First-principles data

Crystal & Symmetry & Case & Functional & Remark & Result \\
\hline
BeCd$_3$S$_3$Se & R3m & As$_{\mathrm{Se}}$, 1 in 4 & AM05 & doubtful: the moment doesn't fit the electron count, so bands are partly filled on this k-mesh & total magnetization of the cell 0.821 μB; largest on-site spin moment 0.182 μB \\
B3PSb2 & P3m1 & neutral Sb vacancy (site 1 of 2), under +1% of biaxial strain in the (0001) plane ({111} on the underlying cubic axes), 54-atom cell & PBEsol & - & total magnetization of the cell 0.980 μB; largest on-site spin moment 0.186 μB \\
GeO$_4$Si & I$\bar{4}$ & Ga$_{\mathrm{Ge}}$, 1 in 5 & PBE+D3 & - & total magnetization of the cell 1 μB; largest on-site spin moment 0.106 μB \\
chalcopyrite As$_2$BeSi & - & S$_{\mathrm{As}}$, 1 in 16 & PBEsol & doubtful & total magnetization of the cell 0.302 μB; largest on-site spin moment 0.020 μB \\
S$_3$Sb$_2$ & Pnma & P$_{\mathrm{S}}$ (2-fold site), 4.17% P & r2SCAN+rVV10 & - & total magnetization of the cell 1 μB; largest on-site spin moment 0.262 μB \\
quartz (O$_2$Si) & P3$_2$21 & N$_{\mathrm{O}}$, 1 in 18 & mBJ & - & total magnetization of the cell 1 μB; largest on-site spin moment 0.608 μB \\
GaSc2Al3N6 & Amm2 & C substituting for N (site 3 of 6), 4.17% C & PBEsol & doubtful: the moment doesn't fit the electron count, so bands are partly filled on this k-mesh & total magnetization of the cell 0.555 μB; largest on-site spin moment 0.091 μB \\
Mg$_6$S$_5$Se & P3m1 & As$_{\mathrm{Se}}$, 1 in 4 & LDA & doubtful: the moment doesn't fit the electron count, so bands are partly filled on this k-mesh & total magnetization of the cell 0.778 μB; largest on-site spin moment 0.238 μB \\
MgO$_2$Zn & R$\bar{3}$m & V$_{\mathrm{Mg}}$[0], 28-atom cell & LDA (VWN) & doubtful: the moment doesn't fit the electron count, so bands are partly filled on this k-mesh & total magnetization of the cell 1.777 μB; largest on-site spin moment 0.139 μB \\
scheelite-type GeHfO$_4$ & - & V$_{\mathrm{Hf}}$[0], 24-atom cell & PBEsol & - & total magnetization of the cell 4 μB; largest on-site spin moment 0.479 μB \\
AlGaN$_4$Sc$_2$ & I$\bar{4}$ & V$_{\mathrm{Ga}}$[0], 32-atom cell & r2SCAN & doubtful & total magnetization of the cell 1 μB \\
anatase O$_2$Ti & I4$_1$/amd & vanadium on the titanium site, under +0.75% of biaxial strain in the (001) plane, 10% V & PBEsol & - & total magnetization of the cell 0.993 μB; largest on-site spin moment 0.760 μB \\
HLiS & Pmc2$_1$ & Sb$_{\mathrm{S}}$ (site 1 of 2), 1 in 8 & PBE & - & total magnetization of the cell 1 μB; largest on-site spin moment 0.168 μB \\
Pb2ZrTiO6 & I4mm & N substituting for O (site 1 of 3), 16.7% N & PBE & - & total magnetization of the cell 0.989 μB; largest on-site spin moment 0.550 μB \\
Ti2NbHfO8 & No. 35 & neutral missing titanium atom (v_Ti) (site 2 of 2), supercell size: 24 atoms & vdW-DF-C09 & - & total magnetization of the cell 0.003 μB; largest on-site spin moment 0.001 μB \\
GeSi3O8 & C2/m & neutral Si vacancy (site 2 of 2), 36-atom cell & PBEsol & doubtful: the moment doesn't fit the electron count, so bands are partly filled on this k-mesh & total magnetization of the cell 3.163 μB; largest on-site spin moment 0.316 μB \\